Calculated properties

CaLaRh4In2 (space group No. 187) | DFT-PBEsol | elastic constant C33: 91.64 GPa | elastic constant C44: 31.54 GPa | Poisson's ratio (Hill average): 0.303 | longitudinal speed of sound in a polycrystal: 3.843 km/s | transverse speed of sound in a polycrystal: 2.042 km/s | elastic Debye temperature: 251.7 K
Y4Au3Zn (space group No. 123) | DFT-PBEsol | elastic constant C33: 127.7 GPa | elastic constant C44: 39.24 GPa | Poisson's ratio (Hill average): 0.319 | longitudinal speed of sound in a polycrystal: 3.772 km/s | transverse speed of sound in a polycrystal: 1.944 km/s | elastic Debye temperature: 230.6 K
Nb3W4Mo (space group P4mm) | DFT-PBEsol | elastic constant C33: 418.6 GPa | elastic constant C44: 83.55 GPa | Poisson's ratio (Hill average): 0.328 | longitudinal speed of sound in a polycrystal: 5.259 km/s | transverse speed of sound in a polycrystal: 2.659 km/s | elastic Debye temperature: 350.4 K
CdHg2Zn2S5 (space group R3m) | DFT-PBEsol | elastic constant C33: 122.1 GPa | elastic constant C44: 18.07 GPa | Poisson's ratio (Hill average): 0.356 | longitudinal speed of sound in a polycrystal: 3.966 km/s | transverse speed of sound in a polycrystal: 1.876 km/s | elastic Debye temperature: 222.1 K